Calculated properties

compound	space group	system	theory	remark	result
substitutional F on the O site in amorphous In-Ga-O (In:Ga = 3:1)	-	on a threefold-coordinated O site with Ga (1.93, 1.93 Å) and In (2.13 Å) neighbors in the pristine host	HISS	a learned potential made the glass; not checked against measurements; one site in one model	trap depth Ec − Et (-1/+1) -1.69 eV
Sr	Im-3m	r2SCAN structure	PBEsol + Boltzmann transport with a constant mean free path	the same calculation in r2SCAN missed its lab check	effective carrier density derived from the magnitude of the averaged Hall coefficient at 295 K 0.550 ×10²² cm⁻³; μH/λ at 295 K (mean free path λ in nm) 3.40 cm²/(V s)
In-substituted 3C-SiC (F-43m, 1.56% of the C sublattice, dopant concentration 7.6×10²⁰ cm⁻³)	-	non-SOC calculation, ordered array of neutral impurities, host at its undoped r2SCAN lattice constants	LAK on r²SCAN geometries	not checked against measurements	dopant-induced shift of the lowest split conduction-band-edge level in the minority spin channel -0.196 eV; spectral weight of the lowest level of the split conduction band edge (minority spin) 31 %; ΔE_CBM (doped − undoped, 2nd-lowest sublevel, minority spin) 0.077 eV; spectral weight of the second-lowest minority-spin level derived from the conduction-band edge 65 %
Hf0.5Zr0.5O2 + 12.5 at.% Sb (cation basis), orthorhombic Pbca, antipolar, with 3.12% of O sites empty to balance the dopant charge	-	no applied stress, one SQS realization with cell contents Hf14Zr14Sb4O62	r²SCAN+rVV10	-	volume per cation site 34.03 Å3